Pu<sub>2</sub>OBr<sub>8</sub> (space group Immm, orthorhombic); r2SCAN+rVV10; main component V<sub>zz</sub> of the EFG tensor at O 3.58 ×10²¹ V/m²; asymmetry parameter of the electric field gradient at O 0.54; unsigned quadrupole coupling constant (QCC) of O 2.21 MHz; highest ν<sub>NQR</sub>(O) 0.632 MHz
Eu(HF<sub>2</sub>)<sub>2</sub> (space group Fddd, orthorhombic); r²SCAN; main component V<sub>zz</sub> of the EFG tensor at Eu 3.94 ×10²¹ V/m²; asymmetry parameter of the electric field gradient at Eu 0.07; unsigned quadrupole coupling constant (QCC) of Eu 86.0 MHz; highest ν<sub>NQR</sub>(Eu) 25.8 MHz; main component V<sub>zz</sub> of the EFG tensor at H 0.88 ×10²¹ V/m²; asymmetry parameter of the electric field gradient at H 0.00
Ca<sub>2</sub>Pt<sub>3</sub>InSi<sub>4</sub> (space group P-4m2, tetragonal); r²SCAN; main component V<sub>zz</sub> of the EFG tensor at Ca 1.46 ×10²¹ V/m²; asymmetry parameter of the electric field gradient at Ca 0.32; unsigned quadrupole coupling constant (QCC) of Ca 1.44 MHz; highest ν<sub>NQR</sub>(Ca) 0.306 MHz; main component V<sub>zz</sub> of the EFG tensor at In -7.56 ×10²¹ V/m²; asymmetry parameter of the electric field gradient at In 0.00
Nd(S2O7)(HSO4) (space group P21/c); r²SCAN; main component V<sub>zz</sub> of the EFG tensor at H 2.93 ×10²¹ V/m²; asymmetry parameter of the electric field gradient at H 0.15; unsigned quadrupole coupling constant (QCC) of H 0.203 MHz; highest ν<sub>NQR</sub>(H) 0.160 MHz